{"formula": "TaMoCN", "sg": "P3m1", "case": "P3m1 order with 19% unlike pairs", "xc": "r2SCAN-L", "remark": "doubtful: it includes the strain energy of another functional's geometry", "energy difference ΔE with respect to the P3m1 arrangement having 12% dissimilar-atom pairs [meV/atom]": 10.00}